Simulation summary

- ruthenium (P6_3/mmc), substrate-free layer, 0.47 nm thick, parallel to the (10-10) plane, 4 atomic layers thick, both Ru surface layers 0.78 Å above the subsurface layer as cut, current in the [1-210] direction at 300 K: RPBE on rescaled r²SCAN geometries (remark: not checked against measurements) ballistic electrical conductance per unit width with a rigid -0.2 eV shift of the Fermi level 9.53 G₀/nm, ballistic electrical conductance per unit width with a rigid -0.1 eV shift of the Fermi level 8.94 G₀/nm, ballistic electrical conductance per unit width with a rigid +0.1 eV shift of the Fermi level 8.70 G₀/nm, ballistic electrical conductance per unit width with a rigid +0.2 eV shift of the Fermi level 7.18 G₀/nm
- iridium (Fm-3m), substrate-free layer, 1.09 nm thick, parallel to the (110) plane, 8 atomic layers thick, top surface covered by an ordered fluorine overlayer at 9.5 atoms nm⁻², T = 300 K, current ∥ [1-10]: PBEsol on rescaled r²SCAN geometries (remark: not checked against measurements; functionals differ widely on its moments) conductance per unit width in the ballistic limit 18.8 G₀/nm, ballistic conductance normalised to cross-sectional area 1.35 ×10¹⁵ S/m², ratio of ballistic conductance per cross-sectional area to that of the bulk 0.659, fraction of bulk conductivity at the same constant scattering time 0.458
- Mo (Im-3m), free-standing 1.1 nm thick (100) film, 7 atomic layers, with 10.1 Cl atoms/nm² adsorbed in an ordered layer on the top face, 300 K, current along [011]: PBEsol on rescaled r²SCAN geometries (remark: not checked against measurements; the adsorbed atoms are so close that they probably repel and overlap) ballistic electrical conductance per unit width with a rigid -0.2 eV shift of the Fermi level 12.7 G₀/nm, ballistic electrical conductance per unit width with a rigid -0.1 eV shift of the Fermi level 12.6 G₀/nm, ballistic electrical conductance per unit width with a rigid +0.1 eV shift of the Fermi level 12.2 G₀/nm, ballistic electrical conductance per unit width with a rigid +0.2 eV shift of the Fermi level 12.5 G₀/nm
- nickel monoaluminide (Pm-3m), substrate-free layer, 0.61 nm thick, parallel to the (110) plane, 3 atomic layers thick, top surface covered by an ordered fluorine overlayer at 8.6 atoms nm⁻², T = 300 K, current ∥ [1-10]: RPBE on rescaled r²SCAN geometries (remark: not checked against measurements) ballistic electrical conductance per unit width with a rigid -0.2 eV shift of the Fermi level 7.19 G₀/nm, ballistic electrical conductance per unit width with a rigid -0.1 eV shift of the Fermi level 7.17 G₀/nm, ballistic electrical conductance per unit width with a rigid +0.1 eV shift of the Fermi level 6.81 G₀/nm, ballistic electrical conductance per unit width with a rigid +0.2 eV shift of the Fermi level 6.46 G₀/nm
- scandium trialuminide (Pm-3m), substrate-free layer, 0.94 nm thick, parallel to the (111) plane, 4-atomic-layer film with current flowing along [10-1] at 300 K: RPBE on rescaled r²SCAN geometries (remark: not checked against measurements) ballistic electrical conductance per unit width with a rigid -0.2 eV shift of the Fermi level 4.54 G₀/nm, ballistic electrical conductance per unit width with a rigid -0.1 eV shift of the Fermi level 5.45 G₀/nm, ballistic electrical conductance per unit width with a rigid +0.1 eV shift of the Fermi level 5.68 G₀/nm, ballistic electrical conductance per unit width with a rigid +0.2 eV shift of the Fermi level 4.90 G₀/nm
- copper (Fm-3m), substrate-free layer, 3.03 nm thick, parallel to the (110) plane, 24-atomic-layer film with current flowing along [001] at 300 K: RPBE on rescaled r²SCAN geometries (remark: not checked against measurements) conductance per unit width in the ballistic limit 35.0 G₀/nm, ballistic conductance normalised to cross-sectional area 0.871 ×10¹⁵ S/m², ratio of ballistic conductance per cross-sectional area to that of the bulk 0.829, fraction of bulk conductivity at the same constant scattering time 0.745
- MoP (P-6m2), free-standing 3.98 nm thick (0001) film, 25 atomic layers, both faces Mo-terminated, 300 K, current along [11-20]: r2SCAN (remark: not checked against measurements) ballistic electrical conductance per unit width with a rigid -0.2 eV shift of the Fermi level 28.7 G₀/nm, ballistic electrical conductance per unit width with a rigid -0.1 eV shift of the Fermi level 29.7 G₀/nm, ballistic electrical conductance per unit width with a rigid +0.1 eV shift of the Fermi level 27.9 G₀/nm, ballistic electrical conductance per unit width with a rigid +0.2 eV shift of the Fermi level 27.4 G₀/nm
- rhodium metal (Fm-3m), substrate-free layer, 0.27 nm thick, parallel to the (110) plane, 2-atomic-layer film with current flowing along [001] at 300 K: RPBE on rescaled r²SCAN geometries (remark: not checked against measurements) conductance per unit width in the ballistic limit 4.98 G₀/nm, ballistic conductance normalised to cross-sectional area 1.42 ×10¹⁵ S/m², ratio of ballistic conductance per cross-sectional area to that of the bulk 0.609, fraction of bulk conductivity at the same constant scattering time 0.321